DFT results

- aqueous cleavage of the Hf-O bond of Hf(OH)3-OZr(OH)3 (a cluster model of doped or mixed HfO2) by water, model with 3 extra explicit waters, bond hydrolysis in pure water: r²SCAN-D4/SMD//B3LYP-D4 (remark: this method missed its lab check; the metal has fewer neighbors than in many solids, so may react far more easily than its film; the metal may hold too few waters; ωB97M-V's barriers on metals are below measured ones; forms with a further bridge, which can be much lower, were left out) Gibbs energy of activation at 25 °C taken as the largest increase from the reactants or any preceding minimum 47.0 kJ/mol, log10 of the reaction rate per bond in 1/s from the Eyring equation for pure water at 25 °C 4.6
- reaction 31 Ni(EtCp)2(g) + 12 SiHCl3(g) + 167 H2(g) → Ni31Si12(s) + 217 C2H4(g) + 36 HCl(g): r²SCAN+rVV10//rev-vdW-DF2 (remark: this method missed its lab check, putting depositions too far uphill) ΔE_elec of reaction 60.37 eV, reaction free energy ΔG(T = 200 °C, p_i = 1 bar for each gas) 18.75 eV, reaction free energy ΔG(T = 300 °C, p_i = 1 bar for each gas) 6.94 eV, reaction free energy ΔG(T = 400 °C, p_i = 1 bar for each gas) -4.13 eV
- Zr substituting for Al at the Σ3 (111)[1-10] symmetric tilt grain boundary in CsCl-type IrAl, one solute atom per 0.62 nm²: RPBE (remark: not checked against measurements; the fracture surfaces are metastable) change in ideal work of separation per segregant atom, Rice-Wang thermodynamic model, segregant at its most favourable site on either fracture surface (negative if embrittling) 0.83 eV
- wurtzite AlN, C atom occupying a N lattice site paired with a Ti atom occupying an Al lattice site, charge +1, spin 1/2, about C3v symmetry, nucleus: N with 1 Ti at 1.92 Å and 3 Al at 1.92 to 1.93 Å, 3.15 Å from the atom with the most spin, mean of 3 alike: r²SCAN on HSE06 geometries C_Q(¹⁴N) -0.42 MHz, Voronoi atomic spin population ρ -0.005 electrons
- Nb at an Zr site in a-Zr41Si11N48, site-averaged: RPBE on r²SCAN geometries (remark: not checked against measurements; a learned potential made the glass; the electronic state varies in some hops; sites were chosen for an easy hop of the host's atom) vacancy-mechanism activation energy referenced to Zr self-diffusion, ΔE_m − E_b with E_b positive for attraction 0.01 eV
- β-Si3N4(0001) with NH2 and NH coverages of 6.0 and 6.0 nm⁻², band of the symmetric Si-N stretch of NH bonded to two Si (mixed with the motion of the slab's own bonds; bend of SiH bonded to two Cl and N; one mode per cell) at the reacting site after the step N-H* + SiHCl3 → N-SiHCl2* + HCl, computational cell 1.5 nm² in area: r²SCAN+rVV10 (remark: the product may have lower forms; less sure, as it couples to atoms that were held) portion of the band attributable to the stated motion 45 %
- N out-diffusion at the (0001) face of ferromagnetic cobalt, N coverage 4.2 atoms/nm² (2 per cell), most weakly bound atom moving from its most stable subsurface site (depth ≤ 2.15 Å) to its most stable surface site, the rest staying adsorbed: r²SCAN+rVV10 + harmonic transition-state theory on rescaled rev-vdW-DF2 geometries and vibrations (remark: not checked against measurements; a lower route may have been missed) log10 of the rate coefficient in 1/s at 200 °C 4.0, log10 of the rate coefficient in 1/s at 300 °C 5.5, log10 of the rate coefficient in 1/s at 400 °C 6.7
- Al2O3/In0.5Ga0.5As(001) stack (As-terminated substrate), In atom (bonded to 1 H at 2.11 Å and 3 As at 2.56 to 2.58 Å; bonded to the added H; 8.0 Å into the In0.5Ga0.5As from the interface) at interstitial H (charge +1; 9.0 Å into the In0.5Ga0.5As from the interface) in a stack: HSE06 ΔSCF (remark: atoms' shifts narrowly missed their lab check; one small model of the interface; the alloy is an ordered stand-in) E_B(In 3d, with defect) − E_B(In 3d, same atom without defect) 0.77 eV
- a (110) superlattice of perovskite CaTiO3 and CaHfO3, 1 and 1 cation planes in turn, stress-free, space group P21/c, pseudocubic axes a ≤ b, single domain at 0 K and fixed strain: DFT-PBEsol (remark: the same calculation in r2SCAN+rVV10 missed its lab check; r2SCAN+rVV10 overestimates undoped CaTiO3's permittivity) isotropic average of the static dielectric tensor 32.8, static permittivity ε_⊥ perpendicular to the layers 35.1, static dielectric constant ε_0 in the a direction 35.5, static relative permittivity along the b axis 36.5, total (ionic + electronic) dielectric constant in the c direction 26.5
- surface of amorphous InGaZnO4, initially bare, with 1.7 HBr per nm² added, recoil ejection of Br from the surface, Br atom 0.52 Å below the topmost atom, with 1 Br-Ga bond to the surface, recoil along the outward surface normal, 1.16 nm² cell, 0 K: DFT-r2SCAN (remark: a learned potential made the glass) length of the Br-Ga bond anchoring it to the surface prior to recoil 2.30 angstrom, pre-kick Bader charge of the kicked Br -0.52 e, pre-recoil average Bader net charge of the gallium atoms bonded to it 1.72 e
- hexagonal La2O3, Zr atom occupying a La lattice site paired with the O vacancy, charge +2, spin 1/2, on the O site with 4 La at a mean 2.39 Å, about C3v symmetry, nucleus: Zr with 6 O at 2.14 to 2.18 Å, part of the defect, 4.04 Å from the atom with the most spin: PBEsol on HSE06 geometries Voronoi atomic spin population ρ 0.066 electrons
- rhombohedral LaAlO3 (R-3c), Sb on Al's site, net spin 1 μB at charge +1 and 0 μB at charge 0: DD-r²SCAN (remark: one charge is never the lowest (negative U); such barriers missed their lab check, and real ones can be far lower) electron capture barrier E_b (classical, CCD, initial charge state q = +1) 0.01 eV, Marcus activation energy for electron capture by the defect in charge state +1 0.00 eV, classical hole capture barrier at charge 0 from the configuration coordinate diagram 2.14 eV, ΔE_b for h⁺ capture (Marcus), initial charge state 0 0.99 eV